compound & space group & case & method & result \\
\hline
hexagonal U2Mo & - & - & LDA & shear modulus 96 GPa; elastic modulus 249 GPa \\
trigonal lithium copper scandium telluride (Li2Cu2ScTe4) & P-3m1 & gap: HSE06, wavelength: 248, period: 100, width: 30, height: 150 & Meep, on r2SCAN & wire-grid polarizer extinction ratio at 248 nm 36.4 dB; WGP transmission T (λ = 248 nm) 43 % \\
Ta3Pd2Se & P4/nmm & - & r²SCAN & density ρ 13.10 g/cm3; energy relative to competing phases 82 meV atom⁻¹; cohesion energy 6.19 eV/atom; electronic DOS g(EF) 0.82 per eV per atom \\
monoclinic magnesium zinc antimonide (Mg5ZnSb4) & Pm & - & r²SCAN & theoretical Eg 0.2 eV \\
orthorhombic molybdenum aluminum germanide (Mo3Al2Ge4) & C222 & - & anisotropic Eliashberg theory in r2SCAN & Tc (anisotropic Eliashberg, r2SCAN) 0.7 K \\
rhombohedral InGaAsTe & R3m & - & r²SCAN & shear modulus 28 GPa; elastic modulus 72 GPa \\
monoclinic GeTeO5 & C2/c & (100) surface plane & r²SCAN & surface energy σ 1.0 J m⁻² \\
monoclinic cesium lithium hafnium oxide (Cs2Li2HfO4) & C2/m & - & HSE06 & mean atomic volume 19 Å³/atom \\
tetragonal titanium nickel indium antimonide (Ti2Ni2InSb) & I-42d & - & r2SCAN+rVV10 & formation energy -0.5 eV/atom \\
half-Heusler TaCoSn & - & temperature: 300 & derived from AMSET without the carriers' screening of phonons (r2SCAN's bands fitted to HSE06's, with spin-orbit coupling), and from the phonons' Boltzmann equation (r2SCAN) & p-type zT_max at 900 K with κ_lat extrapolated from 300 K 0.81 \\
rhombohedral aluminum chromium sulfide (Al3CrS6) & R3 & - & r²SCAN & theoretical Eg 2.3 eV \\
rhombohedral Ga2Ge2SeS & R3m & - & r2SCAN+D4 with independent particles and HSE06's gap, at long wavelengths & long-wavelength birefringence in the independent-particle approximation 0.082; static refractive index in the independent-particle approximation 2.96 \\
monoclinic scandium hafnium tantalum nitride (Sc8Hf3TaN12) & C2/m & - & r²SCAN & mean atomic volume 11 Å³/atom \\
trigonal Ca2H2O & P-3m1 & - & GW (G₀W₀@r2SCAN) & theoretical Eg 4.4 eV \\
orthorhombic gadolinium bismuth chromium oxide (GdBiCr2O6) & Pmc2_1 & (100) surface plane & r²SCAN & ionization potential (IP) 4.3 eV \\
Sr2CdIrO6 & P21/c & - & r²SCAN & bulk modulus B 133 GPa \\